Compound & Method & Remark & GB energy [J/m2] \\
\hline
Σ17(530)[001] STGB in rocksalt TiN & RPBE & not checked against measurements & 1.817 \\